{"compound": "ScAl", "space_group": "Pm-3m, cubic", "system": "Bi in solid solution, chemical potentials bounded by the elemental phases or spontaneous vacancy formation, competing compounds not considered", "method": "RPBE on r2SCAN geometries", "remark": "the same calculation in r2SCAN missed its lab check; may not be converged with the cell's size; this route is in doubt", "Q (V_Sc mechanism, equilibrium, Sc-rich, from the most stable site) [eV]": 3.83, "equilibrium activation energy for diffusion by the Sc vacancy mechanism, relative to its most stable site (Al-rich limit) [eV]": 1.24}